The (110) surface of Y2NiF8 [C2/m] (11.0 Å film) was studied in SOGGA, where its magnetic moment per atom equals 0.18 μB per atom. Within r²SCAN+SOC, the (110) face of AgAuSc [P4/mmm, no. 123] (7.4 Å thick layer) is found to have a work function φ of 4.12 eV. Within DFT (PBEsol), a film, in (100) orientation, of MnWTa2 (t_film ≈ 9 Å, surface ∥ parent {110}_cubic, outermost Mn → Cu) is found to have a work function φ of 4.67 eV. CuNiLa2Ge2 [P-6m2, no. 187] was studied in DFT (r2SCAN), where its DOS near E_F (about ±0.2 eV) equals 0.554 states/eV per atom. Within DFT (r2SCAN), Cd3Mg3S5Te [Cm, no. 8] is found to have a unit-cell parameter a of 15.42 Å, a b-axis length of 4.189 Å and a cell length c of 9.845 Å. Within hybrid DFT (HSE06), CrTi2Zr2N5 [R3m, no. 160] is found to have a maximum local spin moment of 2.526 Bohr magnetons. TiSiSb [P4/nmm] was studied in hybrid DFT (HSE06), where its calculated band gap E_g equals 0.00 eV. CoAuF6 [P-1, no. 2] was studied in TASK, where its magnetic moment per atom equals 0.50 μB per atom.